Calculated properties

r2SCAN meta-GGA predicts that hexagonal Sr₃Ir(CN)₃ (P6₃/m, hexagonal) has a net moment of 0.00 μB/atom. r2SCAN+D4 predicts that orthorhombic RhIr₂Te₃Cl₃ (Cmc2₁, orthorhombic) has a net moment of 0.00 μB/atom. HSE06 hybrid DFT predicts that chlorargyrite (silver chloride) has a net moment of 0.00 μB/atom. r2SCAN+rVV10 predicts that double perovskite Ba₂MgMoO₆ has a net moment of 0.00 μB/atom. r2SCAN meta-GGA gives cubic Ag₆PdCl₈ (Fm-3m, cubic) a net moment of 0.00 μB/atom. r2SCAN meta-GGA predicts that tetragonal CsCo₂F₇ (P4/mbm, tetragonal) has a net moment of 0.00 μB/atom. r2SCAN meta-GGA gives Cs2AsF5 (Cm) a net moment of 0.00 μB/atom. r2SCAN+rVV10 predicts that 2H-tungsten ditelluride has a net moment of 0.00 μB/atom. r2SCAN+U predicts that monoclinic LiCrMo₂O₈ (P2, monoclinic) has a net moment of 0.00 μB/atom. DFT (PBE) gives monoclinic K₂NaBP₂ (C2/m, monoclinic) a net moment of 0.00 μB/atom. r2SCAN+rVV10 predicts that FrIF (I4/mmm) has a net moment of 0.00 μB/atom. r2SCAN meta-GGA predicts that rhombohedral TiFe₆Si₃ (R3m, rhombohedral) (remark: the magnetic order is undecided) has a net moment of 0.00 μB/atom. r2SCAN+U+rVV10 gives rhombohedral MnRuBr₆ (R3, rhombohedral) a net moment of 0.38 μB/atom. r2SCANh predicts that orthorhombic AlSbTe (Pmc2₁, orthorhombic) has a net moment of 0.00 μB/atom. r2SCAN meta-GGA predicts that orthorhombic NbWOsB (Cmc2₁, orthorhombic) has a net moment of 0.00 μB/atom. r2SCAN meta-GGA predicts that NaCrOF2 (C2/c) has a net moment of 0.00 μB/atom.